1. Sc4Pt2AgGa (R-3m): r²SCAN Sc–Pt nearest-neighbor distance 2.86 Å, Sc–Ga nearest-neighbor distance 2.87 Å, Sc–Ag nearest-neighbor distance 2.88 Å
2. Mg8RhGa2 (#12): r²SCAN single-crystal elastic constant C44 42.9 GPa, single-crystal elastic constant C55 21.5 GPa, single-crystal elastic constant C66 26.4 GPa, single-crystal elastic constant C15 -8.2 GPa, single-crystal elastic constant C25 -1.4 GPa, single-crystal elastic constant C35 11.0 GPa